Computed values

β-Ga2O3, H_i–Li_Ga pair, charge 0, at a 4-fold site of Ga, C1 symmetry, local vibrational mode: the highest of 2, mainly a stretch of O-H
functional: HSE06 at r2SCAN's lattice
harmonic wavenumber ν̃: 3744 1/cm

elementary step Rh(CH2CHCH2)(CO)2* → Rh(CH2CHCH)(CO)2* + H* on the I-precovered (7.6 per nm²) Si-terminated RhSi(011) surface of MnP type, axes b < a < c, 1.58 nm² cell
functional: harmonic transition-state theory on r2SCAN+rVV10//rev-vdW-DF2
remark: the same calculation in rev-vdW-DF2 missed its lab check on clean surfaces' barriers; the layer rearranges into a higher form than its reference, and a lower one may exist; only an estimate, as no saddle converged; may be too fast, as any rise to the separated fragments isn't counted
common logarithm of the reaction probability per surface collision from the gas phase at 300 °C, layer blocking not included: -27.6

beta-Si3N4 in #176, V_N–Al_Si pair, on the N site with 3 Si neighbours at a mean 1.73 Å, net spin 1 μB at charge +1 and 0 μB at charge 0
functional: DD-r2SCAN
remark: one charge is never the lowest (negative U); from an extrapolated curve; such values missed their lab check
reorganization energy in charge state +1, from the optimized geometry of charge state 0: 1.46 eV
HR factor, q = +1, starting at the q = 0 geometry: 40

substitutionally Mo-doped MgZnO2 (Pmc21), Mo_Mg on 3.12% of the Mg sites, 6.6×10²⁰ cm⁻³, ordered alloy, periodic array of neutral dopants, at the undoped r2SCAN lattice, site symmetry 1, no spin-orbit coupling
functional: LAK on r2SCAN geometries
remark: not checked against measurements; another form is close in energy, and other methods may prefer it
doping-induced valence-band-edge shift ΔEv for the lowest split component (majority spin): -0.059 eV
spectral weight of the lowest majority-spin VBM-derived level: 32 %
energy shift on doping of the second-lowest component of the split valence band maximum in the majority-spin channel: 0.019 eV
spectral weight of the second-lowest majority-spin level derived from the valence-band edge: 55 %

bare Ru(0001), ordered monolayer of the sulfonic acid C10H5F17O3S (R-SO3H → RSO3* + ½ H2, R = 1H,1H,2H,2H-perfluorodecyl), 2.65 molecules per nm², 1 per cell
functional: r2SCAN+rVV10 on rev-vdW-DF2 geometries
remark: not checked against measurements
monolayer formation energy per molecule from the uncoated substrate and the vapor (negative values favorable): -2.87 eV
bare-substrate work function: 5.18 eV

gas-phase protolysis Ti(N(CH3)2)2Cl2 + N2H4 → Ti(N(CH3)2)(NH2NH)Cl2 + HN(CH3)2
functional: PBE0-D3(BJ)//ωB97X-D3(BJ)
remark: the same calculation in ωB97M-V missed its lab check on activation energies
activation enthalpy at 298 K relative to the separated reactants on the singlet surface: 15.2 kJ/mol

α-cristobalite SiO2(101) with 4.9 single silanols per nm², band of the bend of OH bonded to La and Si (the 2nd highest in wavenumber of 3 such; one mode per cell) at the reacting site before the step La-O-H* + Hf(NMe2)4 → La-O-Hf(NMe2)3* + HNMe2 (earlier: LaCp3 binds at O-H and loses Cp as CpH, then H2O replaces the grafted group's Cp with OH, releasing CpH (twice)), 1.6 nm² cell
functional: r2SCAN+rVV10
remark: such values missed their lab check in r2SCAN+rVV10; other bonds also changed, which the equation doesn't show
band position (harmonic approximation): 973 1/cm

HfZrO4 in #7, Sc_Hf–N_O pair, polar orthorhombic phase, Hf and Zr in alternate (001) planes, charge +1, spin 1/2, on the O site with 2 Hf and 1 Zr at a mean 2.11 Å, about C1 symmetry, nucleus: Zr with 6 O at 2.04 to 2.24 Å and 1 N at 2.21 Å, 2.21 Å from the atom with the most spin
functional: r2SCAN on HSE06 geometries
remark: the isotropic part is numerically unsure by about 3 MHz; the isotropic part lacks core polarization; in a test radical the isotropic part was over 25% off the all-electron value
⁹¹Zr Fermi contact term A_iso: 9.19 MHz